Calculated properties

HSE06 (partly with r2SCAN force constants) + T-matrix and Boltzmann transport run on w-AlN, hafnium at the aluminum position, charge +1, no free-carrier scattering, averaged over directions (remark: the same calculation in r2SCAN missed its lab check on dopants that give free carriers; the defect's scattering is probably a little low) finished: defect concentration giving ΔκL/κL,0 = −10% at 300 K = 1.5e+18 per cm³, defect concentration giving ΔκL/κL,0 = −50% at 300 K = 3.7e+19 per cm³
PBEsol (partly with r2SCAN force constants) + T-matrix and Boltzmann transport run on 3C-SiC, bismuth at the silicon position, charge +1, no free-carrier scattering (remark: the same calculation in r2SCAN missed its lab check on dopants that give free carriers; the defect's scattering is probably a little low; from a small supercell, whose images affect the defect strongly) finished: defect concentration giving ΔκL/κL,0 = −10% at 300 K = 1.4e+18 per cm³, defect concentration giving ΔκL/κL,0 = −50% at 300 K = 3.7e+19 per cm³
PBEsol (partly with r2SCAN force constants) + T-matrix and Boltzmann transport run on β-Ga₂O₃ (space group C2/m), phosphorus at the gallium position, tetrahedral Ga site, charge +2, no free-carrier scattering, averaged over directions (remark: the same calculation in r2SCAN missed its lab check on dopants that give free carriers; the defect's scattering is probably a little low) finished: defect concentration giving ΔκL/κL,0 = −10% at 300 K = 5.8e+19 per cm³
r2SCAN + T-matrix and Boltzmann transport run on diamond cubic Si, substitutional gallium, charge -1, no free-carrier scattering (remark: this method missed its lab check on dopants that give free carriers) finished: defect concentration giving ΔκL/κL,0 = −10% at 300 K = 7.8e+18 per cm³, defect concentration giving ΔκL/κL,0 = −50% at 300 K = 1.7e+20 per cm³
r2SCAN + T-matrix and Boltzmann transport run on cubic diamond (C), zinc interstitial defect, charge +2, no free-carrier scattering (remark: this method missed its lab check on dopants that give free carriers; may not be converged in the phonon mesh) finished: defect concentration giving ΔκL/κL,0 = −10% at 300 K = 9e+17 per cm³, defect concentration giving ΔκL/κL,0 = −50% at 300 K = 1e+19 per cm³
r2SCAN + T-matrix and Boltzmann transport run on zinc-blende InP (space group F-43m), Si on In's site, charge +1, no free-carrier scattering (remark: this method missed its lab check on dopants that give free carriers; the defect's scattering is probably a little low) finished: defect concentration giving ΔκL/κL,0 = −10% at 300 K = 6e+18 per cm³, defect concentration giving ΔκL/κL,0 = −50% at 300 K = 8.6e+19 per cm³
HSE06 (partly with r2SCAN force constants) + T-matrix and Boltzmann transport run on β-Si3N4 (space group P63/m), Pt on Si's site, charge -4, Pt relaxed off the site, no free-carrier scattering, averaged over directions (remark: the same calculation in r2SCAN missed its lab check on dopants that give free carriers; the defect's scattering is probably a little low; this method makes the pure crystal's conductivity far too high; a defect's relative effect may be much too large) finished: defect concentration giving ΔκL/κL,0 = −10% at 300 K = 1.2e+18 per cm³, defect concentration giving ΔκL/κL,0 = −50% at 300 K = 1.7e+19 per cm³
HSE06 (partly with r2SCAN force constants) + T-matrix and Boltzmann transport run on bixbyite In2O3 (space group Ia-3), Se on O's site, neutral (remark: the same calculation in r2SCAN missed its lab check) finished: defect concentration giving ΔκL/κL,0 = −10% at 300 K = 3.8e+19 per cm³, defect concentration giving ΔκL/κL,0 = −50% at 300 K = 9.1e+20 per cm³
r2SCAN + T-matrix and Boltzmann transport run on alpha-Al₂O₃ (space group R3̄c), phosphorus at the oxygen position, charge -1, no free-carrier scattering, averaged over directions (remark: this method missed its lab check on dopants that give free carriers; the defect's scattering is probably a little low) finished: defect concentration giving ΔκL/κL,0 = −10% at 300 K = 2.6e+19 per cm³, defect concentration giving ΔκL/κL,0 = −50% at 300 K = 4.2e+20 per cm³
HSE06 (partly with r2SCAN force constants) + T-matrix and Boltzmann transport run on ZnInGaO₄ (space group R3m), aluminum at the indium position, ordered model, neutral, averaged over directions (remark: the same calculation in r2SCAN missed its lab check; the real, disordered material conducts heat much less well) finished: defect concentration giving ΔκL/κL,0 = −10% at 300 K = 1.4e+20 per cm³
r2SCAN + T-matrix and Boltzmann transport run on zinc-blende GaAs, carbon at the gallium position, charge -1, no free-carrier scattering (remark: this method missed its lab check on dopants that give free carriers; the defect's scattering is probably a little low) finished: defect concentration giving ΔκL/κL,0 = −10% at 300 K = 8.1e+18 per cm³, defect concentration giving ΔκL/κL,0 = −50% at 300 K = 1e+20 per cm³
HSE06 (partly with r2SCAN force constants) + T-matrix and Boltzmann transport run on diamond-cubic Ge, substitutional sulfur, charge +1, 1 unpaired electron, no free-carrier scattering (remark: the same calculation in r2SCAN missed its lab check on dopants that give free carriers; leaves out scattering by the defect's spin or reorientation; from a small supercell, whose images affect the defect strongly) finished: defect concentration giving ΔκL/κL,0 = −10% at 300 K = 5.9e+18 per cm³, defect concentration giving ΔκL/κL,0 = −50% at 300 K = 1e+20 per cm³
HSE06 (partly with r2SCAN force constants) + T-matrix and Boltzmann transport run on α-GaN, mercury at the gallium position, charge -1, no free-carrier scattering, averaged over directions (remark: the same calculation in r2SCAN missed its lab check on dopants that give free carriers; the defect's scattering is probably a little low; from a small supercell, whose images affect the defect strongly) finished: defect concentration giving ΔκL/κL,0 = −10% at 300 K = 2.1e+18 per cm³, defect concentration giving ΔκL/κL,0 = −50% at 300 K = 5.5e+19 per cm³
PBEsol (partly with r2SCAN force constants) + T-matrix and Boltzmann transport run on BN (space group F-43m), interstitial Cu, charge -1, no free-carrier scattering (remark: the same calculation in r2SCAN missed its lab check on dopants that give free carriers; the defect's scattering is probably a little low; from a small supercell, whose images affect the defect strongly) finished: defect concentration giving ΔκL/κL,0 = −10% at 300 K = 1.6e+18 per cm³, defect concentration giving ΔκL/κL,0 = −50% at 300 K = 2.8e+19 per cm³
PBEsol (partly with r2SCAN force constants) + T-matrix and Boltzmann transport run on cubic BAs (space group F4̄3m), silicon at the boron position, charge +1, no free-carrier scattering (remark: the same calculation in r2SCAN missed its lab check on dopants that give free carriers) finished: defect concentration giving ΔκL/κL,0 = −10% at 300 K = 1.3e+18 per cm³, defect concentration giving ΔκL/κL,0 = −50% at 300 K = 1.6e+19 per cm³